Simulation summary

| Formula | System | Method | Remark | Gain in potential energy (at 20.04 fs) [eV] | Gain in potential energy (at 41.04 fs) [eV] | Gain in potential energy (at 65.04 fs) [eV] | Gain in potential energy (at 100.96 fs) [eV] | Gain in potential energy (at 150.64 fs) [eV] | Gain in potential energy (at 220.03 fs) [eV] |
|---|---|---|---|---|---|---|---|---|---|
| F-substituted a-HfO₂ that started with 6.7 OH per nm², with 6.7 F per nm² replacing OH | recoil ejection of HfF4 from the surface, 11.78 eV outward normal kick, whole HfF₄ moiety with shared ligands, anchored by 2 Hf-O and 3 F-Hf bonds, Hf 1.90 Å below the highest atom, 1.19 nm² cell, 0 K, 1 trajectory | r2SCAN molecular dynamics | may be off, as the trajectory didn't conserve energy well; a learned potential made the glass | 2.22 | 4.26 | 6.39 | 7.70 | 8.56 | 8.87 |